DFT results

Li2Au5 (C2/m), (100) surface, 9.4 Å film; PBE+rVV10L (remark: doubtful); near-Fermi-level density of states (DOS, window half-width ≈ 0.2 eV) 0.266 states/eV per atom
ScSb3Se2Te4 (#6); r²SCAN+rVV10; direction-averaged hole mass mh (harmonic mean) 0.144 m_0